Computed values

[GGA-PBEsol] N-segregated Cu(111)/wz-AlN(0001) coincidence interface, Al-terminated, interfacial solute density of one atom per 0.72 nm², 13:9 surface cells in coincidence at 13.9°, AlN side strained by -2.2% and -2.2% (remark: the same calculation in r2SCAN missed its lab check; an idealized interface, with no sites tried inside the AlN; the conductor would break within itself first): Rice-Wang change in work of separation per solute atom, solute on the Cu fracture surface (negative if embrittling) = 1.00 eV
[RPBE] Si-segregated Ir(111)/wz-AlN(000-1) coincidence interface, N-terminated, interfacial solute density of one atom per 0.77 nm², 4:3 surface cells in coincidence at 30°, AlN side strained by 1% and 1% (remark: the same calculation in r2SCAN missed its lab check; an idealized interface, with no sites tried inside the AlN; the fracture surfaces are metastable; includes a transfer of charge that parted faces wouldn't have): free-surface minus interface segregation energy per solute atom (Rice-Wang, negative = embrittling), with the solute on the AlN fracture surface = -1.89 eV
[RPBE] Al-segregated Ru(0001)/3C-SiC(111) coincidence interface, Si-terminated, interfacial solute density of one atom per 0.76 nm², 4:3 surface cells in coincidence at 30°, SiC side strained by 1.4% and 1.4% (remark: the same calculation in r2SCAN missed its lab check; an idealized interface, with no sites tried inside the SiC; a lower, rearranged form on a fracture surface isn't counted; includes a transfer of charge that parted faces wouldn't have): free-surface minus interface segregation energy per solute atom (Rice-Wang, negative = embrittling), with the solute on the SiC fracture surface = -0.18 eV
[r²SCAN] Sn_Si substitutional defect at the coincidence-site-lattice interface of Si-terminated CoSi2(111) and Ru(0001), one solute per 0.86 nm² of interface, lattice-matched at 7:13 surface cells with a 5.2° twist, mismatch strain of 2% and 2% taken up by Ru (remark: this method missed its lab check; an idealized interface, with no sites tried inside the Ru; the conductor would break within itself first): free-surface minus interface segregation energy per solute atom (Rice-Wang, negative = embrittling), with the solute on the CoSi2 fracture surface = -1.37 eV, solute effect on work of separation, ΔW_sep per unit area, solute on the CoSi2 cleavage surface = -0.26 J/m2
[RPBE] Mg substituting for Al at the Σ5 (310)[001] symmetric tilt grain boundary in RhAl with the CsCl structure, area per solute atom of 0.84 nm² (remark: not checked against measurements): Rice-Wang strengthening energy per solute atom (positive = strengthening, negative = embrittling), solute left at its as-cleaved site = 0.06 eV
[GGA-PBEsol] Al_Mo substitutional defect at the coincidence-site interface of tetragonal-phase MoSi2(110) and N-terminated TiN(111), interfacial solute density of one atom per 0.71 nm², 4:9 surface cells in coincidence at 0.1°, TiN side strained by 0.9% and 0.6% (remark: the same calculation in r2SCAN missed its lab check; an idealized interface, with no sites tried inside the TiN; a lower, rearranged form isn't counted; the fracture surfaces are metastable): free-surface minus interface segregation energy per solute atom (Rice-Wang, negative = embrittling), with the solute on the MoSi2 fracture surface = -1.48 eV
[RPBE] N-segregated Rh(111)/TiN(001) coincidence interface, interfacial solute density of one atom per 1.00 nm², 16:11 surface cells in coincidence at 4.3°, TiN side strained by 2.4% and -0.8% (remark: the same calculation in r2SCAN missed its lab check; an idealized interface, with no sites tried inside the TiN): Rice-Wang change in work of separation per solute atom, solute on the Rh fracture surface (negative if embrittling) = -1.03 eV
[GGA-PBEsol] Pd at the (10-11)[1-210] symmetric tilt grain boundary in hcp Ru, one solute atom per 0.66 nm² (remark: only its sign in r2SCAN was checked against measurements): solute-induced change in the work of separation per solute atom in the Rice-Wang model, lowest-energy site on either fracture surface (negative = embrittling) = -0.98 eV